## CH3C(CH2)N(ads) → CH2C(CH2)N(ads) + H(ads) on Al-terminated θ-phase CuAl2(001)
optB88-vdW//rev-vdW-DF2 results
remark: the same calculation in rev-vdW-DF2 missed its lab check; the surface itself rearranges
activation energy from the adsorbed reactant: 1.01 eV

## the reaction COH* → CO* + H* on Ru(0001)
optB88-vdW//rev-vdW-DF2 results
remark: the same calculation in rev-vdW-DF2 missed its lab check
activation energy from the adsorbed reactant: 1.05 eV

## bond scission of adsorbed SiClCH2CHCH2 that gives CH2CHCH2* and SiCl* on the Si-terminated (111) surface of CoSi2
optB88-vdW//rev-vdW-DF2 results
remark: the same calculation in rev-vdW-DF2 missed its lab check
activation energy from the adsorbed reactant: 1.08 eV

## the reaction Ir(acac)3* → Ir(CH3C(O)CHC(CH2)O)(acac)2* + H* on Si-terminated IrSi(011) (axes b < a < c), acac: acetylacetonate
optB88-vdW//rev-vdW-DF2 results
remark: the same calculation in rev-vdW-DF2 missed its lab check; the barrier may be too low, as DFT didn't follow the whole path
activation energy from the adsorbed reactant: 1.31 eV
energy of the activated complex relative to the reactant in the gas phase: -0.80 eV

## reaction Al(EtCp)(CH3)* → Al(CH3)* + (EtCp)* on Al/Ir-terminated IrAl(110)
rev-vdW-DF2 results
remark: this method missed its lab check
activation energy from the adsorbed reactant: 0.31 eV

## the reaction Ta(CH3)(NH)Cl2* → Ta(CH3)NCl2* + H* on N-terminated ε-TaN(10-11)
r2SCAN+rVV10//rev-vdW-DF2 results
remark: the same calculation in rev-vdW-DF2 missed its lab check; the barrier may be far too high, as the path may not begin at the reactant's lowest pose
activation energy from the adsorbed reactant: 1.09 eV

## CH3CCH2* → CH2CCH2* + H* on Co(0001)
r2SCAN+rVV10//rev-vdW-DF2 results
remark: the same calculation in rev-vdW-DF2 missed its lab check
activation energy from the adsorbed reactant: 0.60 eV

## Al(CH3)2Cl* → Al(CH3)2* + Cl* on Ni(111)
optB88-vdW//rev-vdW-DF2 results
remark: the same calculation in rev-vdW-DF2 missed its lab check; a bond is so stretched that an adsorbate may be little more than its pieces; a pose with a barely broken bond is lower; the path may not begin at the reactant's pose; it probably has a faster way to split
activation energy from the adsorbed reactant: 0.00 eV

## SiHOH* → SiOH* + H* on Mo(111)
rev-vdW-DF2 results
remark: this method missed its lab check
activation energy from the adsorbed reactant: 0.12 eV

## reaction AlH(N(CH3)3)* → AlH* + N(CH3)3* on Al-terminated γ-TiAl(110)
optB88-vdW//rev-vdW-DF2 results
remark: the same calculation in rev-vdW-DF2 missed its lab check
activation energy from the adsorbed reactant: 0.34 eV

## the reaction SiClF3* → SiF3* + Cl* on Si/Ti-terminated C54-TiSi2(131) (axes a < b < c)
rev-vdW-DF2 results
remark: this method missed its lab check
activation energy from the adsorbed reactant: 0.13 eV
energy of the activated complex relative to the reactant in the gas phase: -0.47 eV

## reaction cyclo[CH2CHCHCHCHCH]* → C6H6* + H* on Si-terminated Mo5Si3(110)
RPBE//rev-vdW-DF2 results
activation energy from the adsorbed reactant: 0.76 eV

## reaction CH3* → CH2* + H* on Al-terminated RuAl(100) precovered with 5.6 CH3 per nm², 1.07 nm² cell
r2SCAN+rVV10//rev-vdW-DF2 results
remark: the same calculation in rev-vdW-DF2 missed its lab check on clean surfaces' barriers; the layer rearranges into a higher form than its reference, and a lower one may exist
activation energy from the adsorbed reactant: 1.70 eV

## the reaction cyclo[CH(SiI)CHCHCHCH]* → cyclo[CH(Si)CHCHCHCH]* + I* on Si-terminated NiSi2(111)
optB88-vdW//rev-vdW-DF2 results
remark: the same calculation in rev-vdW-DF2 missed its lab check
activation energy from the adsorbed reactant: 0.15 eV

## decomposition of adsorbed SiO to O and Si adatoms over cobalt/silicon-terminated CoSi(100)
r2SCAN+rVV10//rev-vdW-DF2 results
remark: the same calculation in rev-vdW-DF2 missed its lab check; the energy of spin polarization is rev-vdW-DF2's; the slab's lower magnetic state isn't used
activation energy from the adsorbed reactant: 0.68 eV
energy of the activated complex relative to the reactant in the gas phase: -2.36 eV

## the reaction WCl5* → WCl4* + Cl* on Si-terminated tetragonal WSi2(112)
RPBE//rev-vdW-DF2 results
remark: a reactant or product has no intact minimum; further bonds break past the saddle; the top lies below the separated reactants or products
activation energy from the adsorbed reactant: -0.04 eV
energy of the activated complex relative to the reactant in the gas phase: -1.35 eV

## the reaction cyclo[CH2CH2CH2CH2CH]* → cyclo[CH2CH2CH2CHCH]* + H* on Si-terminated MnP-type RhSi(011) (axes b < a < c)
RPBE//rev-vdW-DF2 results
activation energy from the adsorbed reactant: 1.24 eV

## the reaction SiHCl2* → SiHCl* + Cl* on Si-terminated HfSi(210) (axes b < c < a)
r2SCAN+rVV10//rev-vdW-DF2 results
remark: the same calculation in rev-vdW-DF2 missed its lab check
activation energy from the adsorbed reactant: 0.16 eV

## the reaction SiBrN(CH3)2* → N(CH3)2* + SiBr* on Si-terminated NbSi2(10-12)
RPBE//rev-vdW-DF2 results
activation energy from the adsorbed reactant: 0.33 eV

## surface reaction AlH2(N(CH3)3)(ads) → AlH2(ads) + N(CH3)3(ads) on Rh(111)
r2SCAN+rVV10//rev-vdW-DF2 results
remark: the same calculation in rev-vdW-DF2 missed its lab check; the slab's lower magnetic state isn't used
activation energy from the adsorbed reactant: 1.37 eV

## Mo(NH)(CO)2* dissociation to MoN(CO)2* and H* on the Mo/N termination of β-Mo2N(001)
RPBE//rev-vdW-DF2 results
activation energy from the adsorbed reactant: 1.01 eV

## surface reaction CH3O(a) → HCHO(a) + H(a) on the Si termination of hexagonal MoSi2(10-11)
optB88-vdW//rev-vdW-DF2 results
remark: the same calculation in rev-vdW-DF2 missed its lab check; the surface itself rearranges
activation energy from the adsorbed reactant: 1.63 eV

## *N(CH3)2 → *CH3NCH2 + *H on TaSi2(10-12) (Si-terminated)
rev-vdW-DF2 results
remark: this method missed its lab check
activation energy from the adsorbed reactant: 1.52 eV

## CH2CH* → C2H2* + H* on Ir(111)
r2SCAN+rVV10//rev-vdW-DF2 results
remark: the same calculation in rev-vdW-DF2 missed its lab check
activation energy from the adsorbed reactant: 0.21 eV